Computed values

harmonic transition-state theory on optB88-vdW//rev-vdW-DF2 run on SiH3Cl* → SiH2Cl* + H* on Si-terminated TaSi2(10-12) with 11.8 Si/nm² preadsorbed, in-plane cell area 1.53 nm² (remark: the same calculation in rev-vdW-DF2 missed its lab check on clean surfaces' barriers) finished: base-10 logarithm of the forward reaction rate constant in s⁻¹ at 200 °C = 6.2, base-10 logarithm of the forward reaction rate constant in s⁻¹ at 300 °C = 7.2, base-10 logarithm of the forward reaction rate constant in s⁻¹ at 400 °C = 7.9, log10 of the reverse rate constant in s⁻¹ at 300 °C, per site at unit coverages = -1.3, log10 of the reaction probability per incident gas molecule at 300 °C = -4.0